DFT results

theta-Al2O3, nearest-neighbor F_O–Ga_Al pair, most stable geometry for each charge state | DD-r²SCAN (remark: the pair may not be bound; not checked against measurements) | (+1/-1) defect level above the top of the valence band: 6.53 eV | linear pressure coefficient of ε(+1/-1) − E_VBM: 11 meV/GPa | ∂(E_CBM − ε(+1/-1))/∂P: 34 meV/GPa